## splitting of chemisorbed AlHF into adsorbed AlF and a hydrogen adatom on Al-terminated NiAl(100)
r2SCAN+rVV10//rev-vdW-DF2 results
remark: this method puts whole depositions too far uphill
reaction energy for separately adsorbed reactants and products: -0.23 eV

## surface reaction SiHN(C(CH₃)(NCH₃))(CH₃)(ads) → Me-amd(ads) + SiH(ads) on CoSi₂(110) (Co/Si termination), Me-amd: N,N'-dimethylacetamidinate
rev-vdW-DF2 results
remark: not checked against measurements
reaction energy for separately adsorbed reactants and products: -0.58 eV

## SiHCl₃* → SiHCl₂* + Cl* on Ni/Si-terminated NiSi(111) with 1.9 (Cp) per nm² already adsorbed, cell cross-section 1.54 nm^2
rev-vdW-DF2 results
remark: not checked against measurements
reaction energy for separately adsorbed reactants and products: -1.61 eV

## surface reaction CF₃C(O)O_ads → CF₃CO_ads + O_ads on single-crystal Ir(100)
optB88-vdW//rev-vdW-DF2 results
remark: not checked against measurements
reaction energy for separately adsorbed reactants and products: -0.13 eV

## BH₃* → BH₂* + H* on Rh(111) with 2.5 Me-amd per nm², 1.57 nm² cell, Me-amd: N,N'-dimethylacetamidinate
rev-vdW-DF2 results
remark: not checked against measurements
reaction energy for separately adsorbed reactants and products: -0.14 eV

## reaction SiBr* + H* → HBr* + Si* on Si/Ti-terminated C54-TiSi2(131) (axes a < b < c)
r2SCAN+rVV10//rev-vdW-DF2 results
remark: not checked against measurements
reaction energy for separately adsorbed reactants and products: 0.12 eV